Simulation summary

MoP(PF3)3 on β-Mo2N(001) with both Mo and N atoms in the terminating layer was studied in rev-vdW-DF2 (remark: some starts fell apart, so it may be short-lived), where its net Bader charge on the adsorbate equals -1.03 e, its work function change on adsorption (one adsorbate per 1.62 nm²) equals 0.89 eV and its highest harmonic wavenumber of the adsorbate equals 840 cm-1. The reaction O-H* + In(acac)3 → O-In(acac)2* + Hacac (first ligand exchange) on hydroxylated β-Ga2O3(010) with 5.8 terminal and 5.8 bridging OH/nm² (1.37 nm² surface cell) was studied in RPBE//r²SCAN+rVV10 (remark: not checked against measurements), where its reaction energy (from the separated reactants to the separated products) equals 0.89 eV, its reaction energy (from the separated reactants to the separated products, at the best site found) equals 0.73 eV, its reaction energy (from the separated reactants to the adsorbed products, before desorption) equals 1.78 eV and its desorption energy of the gaseous product equals -0.89 eV. Within ωB97M-V/SMD//B3LYP-D4, the first intermediate along the pathway for aqueous Zr–O cleavage by HF in ZrO2 modeled as the Zr(OH)F2-OZr(OH)3 cluster (3 further explicit waters, etchant at 1 mol/L, a path on which the metal first binds the new group; at this point: with the bond whole and a new group other than water on the metal) is found to have a Zr-O Wiberg bond order (bond to the leaving group) of 0.85, an intrinsic atomic orbital charge on the central Zr of 1.82 e and an intrinsic atomic orbital charge on the leaving O of -0.84 e. An O atom (neighbours Ga at 1.82 Å (which has 4 O), Ga at 1.87 Å (5 O), Ga at 2.03 Å (5 O); 2.81 Å from the defect) at an O vacancy (charge 0; the missing O was bonded to 1 In and 2 Ga; nearest metals Ga at 1.8 Å, In at 1.8 Å, Ga at 2.6 Å, Ga at 3.3 Å and Ga at 3.3 Å) in amorphous InGaZnO_x (In/Ga/Zn molar ratio 1/4/1) was studied in LAK on r²SCAN geometries (remark: such values missed their lab check; a learned potential made the glass), where its quadrupole coupling C_Q of ¹⁷O equals 4.67 MHz and its field-gradient asymmetry η equals 0.54. The band of the bend of OH bonded to Al and Hf (the higher in wavenumber of 2 such; one mode per cell) at the reacting site after the step O-H* + Hf(NMe2)4 → O-Hf(NMe2)3* + HNMe2 on AlN(10-10), with one OH on each top Al and one H on each top N (0.9 nm² cell) was studied in rev-vdW-DF2 (remark: the product may have lower forms), where its harmonic wavenumber equals 1033 cm-1. Within PBEsol (partly with r²SCAN force constants) + T-matrix and Boltzmann transport, Hf on Al's site in α-Al2O3 [R-3c] (charge -1, no free-carrier scattering, averaged over directions) (remark: the same calculation in r2SCAN missed its lab check on dopants that give free carriers; the defect's scattering is probably a little low; may not be converged in the phonon mesh) is found to have a lattice thermal conductivity at 300 K (1e17 defects/cm³) of 36.4 W/(m K), a lattice thermal conductivity at 300 K (1e18 defects/cm³) of 35.9 W/(m K), a lattice thermal conductivity at 300 K (1e19 defects/cm³) of 32.8 W/(m K), a lattice thermal conductivity at 300 K (1e20 defects/cm³) of 21.9 W/(m K) and a lattice thermal conductivity at 300 K (1e21 defects/cm³) of 8.44 W/(m K). silicon interstitial in amorphous Ru80P20 (initial guess: largest voids, structure relaxed, mean across sites) was studied in PBEsol on r²SCAN geometries (remark: the same calculation in r2SCAN missed its lab check; a learned potential made the glass; some hops end in hardly any well; other atoms move most in some hops; single hops understate the barrier to diffusion), where its barrier of the easiest single hop equals 0.92 eV. Within r²SCAN+rVV10, the reaction ZnEt2 → ZnEt* + Et* (dissociative adsorption) on bare GaN(10-10) (0.99 nm² supercell) (remark: charges from the smooth valence density) is found to have a total Bader charge of the atoms that came from the gas (with the products adsorbed) of 0.15 e. An ordered monolayer of the sulfonic acid C10H5F17O3S (R-SO3H → RSO3* + H*, R = 1H,1H,2H,2H-perfluorodecyl, H* on a surface anion) on bare rutile GeO2(110) (coverage 3.74 molecules nm⁻², 2 per surface cell) was studied in optB88-vdW on rev-vdW-DF2 geometries (remark: this kind of calculation missed its lab check; sensitive to the slab's thickness; such changes were mostly too negative), where its change in work function on coating (the step in the vacuum level, with no band bending) equals -0.18 eV. Within HSE, an O vacancy with added F near the interface of SiO2 on the polar faces of 4H-SiC (3.1 Å into the amorphous SiO2 from interface 1, the Si face, (0001), of 4H-SiC against SiO2) (remark: one site in one model; this method missed its lab check) is found to have a transition level above valence band of 4H-SiC (+1/0) of 2.62 eV and a transition level above valence band of 4H-SiC (0/-1) of 2.98 eV. An N atom (in C4H12N2Ti; bonded to 2 C and Ti; accepting an H bond from O; one of 2 alike) of the adsorbed product of the step O-H* + O-Ti(NMe2)3* → (O)2Ti(NMe2)2* + HNMe2 (earlier: Ti(NMe2)4 binds at O-H and loses NMe2 as HNMe2) on (0001) face of hexagonal-phase La2O3 after hydroxylation, with OH at an areal density of 10.0 nm⁻² (surface coverage 0.83 nm⁻²) was studied in PBEsol ΔSCF on r²SCAN+rVV10 geometries (remark: not checked against measurements; one of several forms of this termination; the surface is metastable, as it has a lower form; the product may have lower forms; a little less sure, as it converged slowly), where its core-level N 1s binding-energy shift (relative to N bonded to 2 C and Ti in gaseous Ti(NMe2)4) equals -1.32 eV. Within ωB97M-V//ωB97X-D3(BJ), the vapor-phase conversion of MoF6 to Mo(CH3C(O)O)F5 by protonolysis with CH3C(O)OH (byproduct HF) (remark: this method missed its lab check on transition metals' reaction enthalpies) is found to have a reaction enthalpy at 298 K of 32.7 kJ/mol, a Gibbs energy of reaction at 100 °C and 1 bar of 33.8 kJ/mol, a Gibbs energy of reaction at 200 °C and 1 bar of 34.3 kJ/mol, a Gibbs energy of reaction at 300 °C and 1 bar of 34.7 kJ/mol and a Gibbs energy of reaction at 400 °C and 1 bar of 35.0 kJ/mol. Within rev-vdW-DF2, an ordered monolayer of the silanetriol C12H28O3Si (O-H* + R-Si(OH)3 → O-Si(OH)2R* + H2O, R = dodecyl) on hydroxylated (-111) surface of monoclinic HfO2, with 2.3 terminal and 2.3 bridging OH per square nanometre (coverage 4.58 molecules nm⁻², 2 per surface cell) (remark: the silanes aren't cross-linked) is found to have a number of gauche bonds in the tails of 0 per cell, a mean number of bonds to the surface of 2.5 per molecule, a mean bond length from the molecule's Si to the surface's O of 1.74 Å and a mean bond length from the molecule's O to the surface's Hf of 2.21 Å. the reaction Ti(CH3CH(CH3)O)4* → Ti(CH3CH(CH3)O)3(CH3C(CH3)O)* + H* on Si-terminated C54-TiSi2(111) precovered with 8.8 Si per nm² (surface cell area 1.82 nm²) was studied in rev-vdW-DF2 (remark: the barrier may be too high, as the path starts above the reactants' lowest state; the search may have missed a lower arrangement of the layer), where its C-H distance in the transition state (breaking bond) equals 2.21 Å, its magnitude of the transition state's imaginary frequency (rigid slab) equals 30 cm-1, its net Bader charge on the adsorbate in the transition state equals -0.56 e and its zero-point correction to the forward barrier equals -0.18 eV. GaAlAs2 (P-4m2) doped with carbon to 3.4×10²⁰ cm⁻³ (3.12% of the gallium sites) (neutral dopants arranged periodically in an ordered alloy, fixed undoped r2SCAN cell, without spin-orbit interaction) was studied in TASK on r²SCAN geometries (remark: not checked against measurements), where its computed mean energy of the minority-spin impurity band in the gap (above the valence band edge) equals 1.45 eV, its computed bottom of the minority-spin impurity band in the gap (above the valence band edge) equals 1.07 eV, its computed top of the minority-spin impurity band in the gap (above the valence band edge) equals 1.56 eV, its filling of the minority-spin impurity band in the gap equals 26 %, its share on C of the minority-spin impurity band in the gap equals 22 % and its share on C's neighbors of the minority-spin impurity band in the gap equals 37 %. The etch step (*Ge)2(*GeBr)GeBr + Br(g) → Ge-Br-Ge, with the radical bridging the two atoms whose bond has parted (Br• breaking the Ge-Ge dimer bond) on Br-terminated Ge(100)-(2×1), one Br per dimer atom (1.28 nm² surface cell) was studied in r²SCAN+rVV10 (remark: without the halogen atom's spin-orbit coupling), where its zero-point correction to the reaction energy (from the separated reactants to the product) equals 0.02 eV.